At the RPBE level, GeLu2TiO6 (R3) (remark: doubtful: it includes the strain energy of another functional's geometry) shows a formation energy of -2.74 eV/atom.